| crystal | space group | method | remark | result |
|---|---|---|---|---|
| WSSe | Cm, monoclinic | PET-OMat-S+D3(BJ) (machine-learned potential) | - | volume 18.8 Å³/atom |
| iridium nickel germanide IrNiGe2 | P2_1/m, monoclinic | DFT-PBE | doubtful: it includes the strain energy of another functional's geometry | energy of formation -0.32 eV/atom |